DFT results

| crystal | space group | functional | N(E) within ~0.4 eV of EF [states/eV per atom] |
|---|---|---|---|
| α-MoSi2 | I4/mmm | LAK | 0.080 |